compound  symmetry  case  functional  remark  result
GeN<sub>6</sub>Sr<sub>7</sub>  Pbcn  Cr<sub>Ge</sub>, reservoirs: phases into which the host would decompose  r2SCAN with HSE06 band edges  further charges may be stable  ΔH<sub>f</sub> (E<sub>F</sub> = E<sub>VBM</sub> + E<sub>g</sub>/2) -0.20 eV
BeCu<sub>2</sub>GeS<sub>4</sub>  I-42m  neutral V<sub>Be</sub>, Be-rich growth conditions  DFT-r2SCAN  ends as Cu on Be's site beside a vacancy of Cu  Δμ<sub>tot</sub> 0.0 μB
heidornite (B<sub>5</sub>Ca<sub>3</sub>ClH<sub>2</sub>Na<sub>2</sub>O<sub>18</sub>S<sub>2</sub>)  -  temp. 300 K  DFT-r2SCAN  -  monoisotopic lattice thermal conductivity 1.5 W/mK; phonon thermal diffusivity D<sub>ph</sub> 0.65 mm²/s; heat-capacity-weighted anharmonic phonon linewidth as a percentage of frequency 3.4
Ag2AlBSe4  I-4  -  DFT-r2SCAN  -  Ag c-axis RMS displacement at 298 K 0.172 Å; Ag RMS displacement ⊥ c at 298 K 0.166 Å; Al c-axis RMS displacement at 298 K 0.102 Å; Al RMS displacement ⊥ c at 298 K 0.103 Å; B c-axis RMS displacement at 298 K 0.102 Å; B RMS displacement ⊥ c at 298 K 0.100 Å